First-principles data

amorphous SiO2 surface with a free OH density of 1.4 nm⁻², one impact of a neutral 5 eV H atom, incidence along the surface normal, impact parameter 0.34 Å with respect to O at 0.6 Å depth and 1.46 Å with respect to Si at 1.2 Å depth, surface temperature 0 K, depth counted downward from the top host atom
functional: r2SCAN molecular dynamics
remark: one trajectory, not a mean; a learned potential made the glass
total kinetic energy of the slab atoms after 0.3 fs: 0.00 eV
total kinetic energy of the slab atoms after 2.3 fs: 0.00 eV
total kinetic energy of the slab atoms after 4.4 fs: 0.00 eV
total kinetic energy of the slab atoms after 6.7 fs: 0.02 eV
total kinetic energy of the slab atoms after 8.2 fs: 0.22 eV
total kinetic energy of the slab atoms after 9.9 fs: 0.67 eV

MeNH2 adsorbed on Si(111), with one H on each top Si atom, coverage 0.87 per nm², intact
functional: RPA+rSE@PBEsol//r2SCAN+rVV10
remark: not checked against measurements
ΔE_ads (negative means binding): -0.23 eV

electron-induced loss of a singly charged iodine cation from gas-phase SiBrI2 leaving neutral SiBrI and 2 free electrons
functional: B2GP-PLYP-D3(BJ)//ωB97X-D3(BJ)
remark: not checked against measurements
thermodynamic threshold energy at 0 K: 11.84 eV

xenon–lutetium neutral-atom pair in isolation, energies in the center-of-mass system, collision at zero impact parameter, lowest state found
functional: scalar-relativistic Hartree-Fock
remark: not checked against measurements
classical turning point at 1 eV: 2.894 Å
classical turning point at 3 eV: 2.431 Å
classical turning point at 10 eV: 2.016 Å
classical turning point at 30 eV: 1.667 Å
classical turning point at 100 eV: 1.300 Å
classical turning point at 300 eV: 1.008 Å